Calculated properties

compound & symmetry & system & method & remark & lattice thermal conductivity suppression (1 − κL/κL,0) at 300 K [%] & 300 K thermal resistivity rise due to defects [m K/kW] \\
\hline
tetragonal rutile SnO2 & - & interstitial Ni, defect conc. 1E20/cm3, q = +2, 2 unpaired e⁻, directional avg., excl. free-carrier scattering & HSE06 (partly with r²SCAN force constants) + T-matrix and Boltzmann transport & the same calculation in r2SCAN missed its lab check on dopants that give free carriers; the defect's scattering is probably a little low; leaves out scattering by the defect's spin or reorientation & 30 & 9.2 \\
beta-Ga2O3 & C2/m, no. 12 & substitutional Mn on the Ga site, octahedral Ga site, neutral charge state, 4 unpaired electrons, defect concentration 1 × 10²⁰ cm⁻³, directionally averaged & PBEsol (partly with r²SCAN force constants) + T-matrix and Boltzmann transport & the same calculation in r2SCAN missed its lab check; leaves out scattering by the defect's spin or reorientation; probably a little high, from the phonon mesh & 4.7 & 2.9 \\
diamond cubic Si & - & interstitial Cu, neutral charge state, 1 unpaired electron, defect concentration 1 × 10²⁰ cm⁻³ & HSE06 (partly with r²SCAN force constants) + T-matrix and Boltzmann transport & the same calculation in r2SCAN missed its lab check; leaves out scattering by the defect's spin or reorientation & 52 & 6.1 \\
B4 ZnO & - & substitutional N on the O site, neutral spin-1/2 defects at 1×10²⁰ cm⁻³, direction-averaged & HSE06 (partly with r²SCAN force constants) + T-matrix and Boltzmann transport & the same calculation in r2SCAN missed its lab check; leaves out scattering by the defect's spin or reorientation; the change in the bonds probably reaches beyond the atoms calculated & 32 & 8.7 \\
alpha-Al2O3 & R-3c, no. 167 & substitutional C on the O site, defect conc. 1E20/cm³, zero charge, 2 unpaired e⁻, directional avg. & PBEsol (partly with r²SCAN force constants) + T-matrix and Boltzmann transport & the same calculation in r2SCAN missed its lab check; leaves out scattering by the defect's spin or reorientation & 6.5 & 1.9 \\
diamond (C) & - & substitutional W atom, charge state +2, off-center W, free-carrier scattering neglected, defect concentration 1×10²⁰ cm⁻³ & r²SCAN + T-matrix and Boltzmann transport & this method missed its lab check on dopants that give free carriers & 86 & 2.7 \\
3C-SiC & - & substitutional Co on the C site, charge state +2, 1 unpaired electron, off-center Co, resembling a vacancy-interstitial pair, phonon-carrier scattering neglected, defect concentration 1×10²⁰ cm⁻³ & PBEsol (partly with r²SCAN force constants) + T-matrix and Boltzmann transport & the same calculation in r2SCAN missed its lab check on dopants that give free carriers; the defect's scattering is probably a little low; leaves out scattering by the defect's spin or reorientation; may not be converged in the phonon mesh; from a small supercell, whose images affect the defect strongly; the force constants are rough; sensitive to a small gap between the defect's levels & 69 & 4.6 \\
bixbyite In2O3 & - & substitutional Ba on the In site, In site with S6 symmetry, charge state -1, free-carrier scattering neglected, defect concentration 1 × 10²⁰ cm⁻³ & PBEsol (partly with r²SCAN force constants) + T-matrix and Boltzmann transport & the same calculation in r2SCAN missed its lab check on dopants that give free carriers; the defect's scattering is probably a little low; rough, as an atom is too loosely held to be harmonic & 29 & 31 \\
hexagonal GaN & - & substitutional Ni on the Ga site, defect conc. 1E20/cm3, q = -1, 2 unpaired e⁻, directional avg., excl. free-carrier scattering & PBEsol (partly with r²SCAN force constants) + T-matrix and Boltzmann transport & the same calculation in r2SCAN missed its lab check on dopants that give free carriers; the defect's scattering is probably a little low; leaves out scattering by the defect's spin or reorientation; from a small supercell, whose images affect the defect strongly; sensitive to a small gap between the defect's levels & 52 & 4.8 \\
wurtzite AlN & P63mc, no. 186 & substitutional Ce on the Al site, neutral spin-1/2 defects at 1×10²⁰ cm⁻³, direction-averaged & r²SCAN + T-matrix and Boltzmann transport & this method missed its lab check; leaves out scattering by the defect's spin or reorientation & 68 & 6.2 \\
cubic BAs & F-43m & Y on B's site, charge +2, Y relaxed off the site, no free-carrier scattering, 1e20 defects/cm³ & r²SCAN + T-matrix and Boltzmann transport & this method missed its lab check on dopants that give free carriers; rough, as its electronic state depends on the k-points; sensitive to a small gap between the defect's levels & 94 & 12 \\
zinc-blende Ge0.5Si0.5 & - & substitutional W on the Ge site, ordered approximant, net defect charge -2 e, 1×10²⁶ defects/m³, e-ph scattering omitted & r²SCAN + T-matrix and Boltzmann transport & this method missed its lab check on dopants that give free carriers; the real, disordered material conducts heat much less well & 67 & 16 \\
monoclinic ZrO2 & P21/c, no. 14 & substitutional H on the O site, O_3c site, defect charge +1, N_def = 1×10²⁰ cm⁻³, scattering by carriers omitted, directional average & HSE06 (partly with r²SCAN force constants) + T-matrix and Boltzmann transport & the same calculation in r2SCAN missed its lab check on dopants that give free carriers; the defect's scattering is probably a little low; the host's anharmonic force constants fit less well than usual & 5.8 & 5.8 \\